Calculated properties

rutile SnO2 in P42/mnm, N on O's site next to a vacancy of O, charge +2, spin 1/2, about C2v symmetry, nucleus: Sn with 5 O at 2.03 to 2.06 Å and 1 N at 2.25 Å, 2.25 Å from the atom with the most spin; r²SCAN on HSE06 geometries (remark: the isotropic part lacks core polarization); isotropic component of the tin-119 hyperfine tensor: 137 MHz; axial component b of the tin-119 hyperfine tensor (A∥ = A$_{iso}$ + 2b): 6.58 MHz